When Zn_4 cluster on β-Si3N4(10-10) with 4.5 NH2 and 4.5 NH groups per nm² (energetically preferred 3D or upright adsorption geometry) is calculated with r2SCAN+rVV10 (remark: may include a change of the surface itself), the shortest Zn-Zn distance within the cluster is 2.48 Å, the shortest distance to a surface N atom is 2.18 Å, the net Bader charge on the cluster is -0.05 e, the net Hirshfeld spin moment on the cluster is 0.0 μB and the adhesion energy against the free cluster frozen in this shape (positive if bound) is 1.36 eV.
When Zn_5/InP(110) (clean surface) (energetically preferred 3D or upright adsorption geometry) is calculated with r2SCAN+rVV10, the shortest Zn-Zn distance within the cluster is 2.41 Å, the shortest distance to a surface P atom is 2.32 Å, the net Bader charge on the cluster is 0.71 e, the net Hirshfeld spin moment on the cluster is 0.0 μB and the adhesion energy against the free cluster frozen in this shape (positive if bound) is 4.97 eV.
When a 3-atom Zn cluster on hydroxylated monoclinic HfO2(-111), with 2.3 terminal OH and 2.3 bridging OH per nm² (lowest heaped or upright form) is calculated with r2SCAN+rVV10, the shortest Zn-Zn distance within the cluster is 2.66 Å, the shortest distance to a surface O atom is 2.14 Å, the net Bader charge on the cluster is 0.15 e, the net Hirshfeld spin moment on the cluster is 0.0 μB and the adhesion energy against the free cluster frozen in this shape (positive if bound) is 1.06 eV.
We ran r2SCAN+rVV10 on a 5-atom Zn cluster on Ru(0001), with a quarter layer of O in hcp hollows (2×2) (lowest flat-lying form) (remark: the slab's magnetism may be an artefact) and found that its shortest Zn-Zn distance within the cluster is 2.52 Å, its shortest distance to a surface Ru atom is 2.50 Å, its net Bader charge on the cluster is 1.19 e, its net Hirshfeld spin moment on the cluster is 0.0 μB and its adhesion energy against the free cluster frozen in this shape (positive if bound) is 7.86 eV.
When Ag(111)-supported Zn2 cluster (lowest-energy flat-lying configuration) is calculated with r2SCAN+rVV10, the shortest Zn-Zn distance within the cluster is 2.63 Å, the shortest distance to a surface Ag atom is 2.62 Å, the net Bader charge on the cluster is 0.30 e, the net Hirshfeld spin moment on the cluster is 0.0 μB and the adhesion energy against the free cluster frozen in this shape (positive if bound) is 2.27 eV.
When a 5-atom Zn cluster on bare MgO(100) (lowest heaped or upright form) is calculated with r2SCAN+rVV10, the shortest Zn-Zn distance within the cluster is 2.50 Å, the shortest distance to a surface O atom is 2.09 Å, the net Bader charge on the cluster is -0.14 e, the net Hirshfeld spin moment on the cluster is 0.0 μB and the adhesion energy against the free cluster frozen in this shape (positive if bound) is 1.38 eV.
We ran r2SCAN+rVV10 on Zn_6 on Mo(110)-(2×1)-O (0.5 ML, threefold hollow sites) (lowest-energy flat-lying configuration) (remark: the flat form isn't level) and found that its shortest Zn-Zn distance within the cluster is 2.51 Å, its shortest distance to a surface O atom is 2.15 Å, its net Bader charge on the cluster is 0.89 e, its net Hirshfeld spin moment on the cluster is 0.0 μB and its adhesion energy against the free cluster frozen in this shape (positive if bound) is 7.26 eV.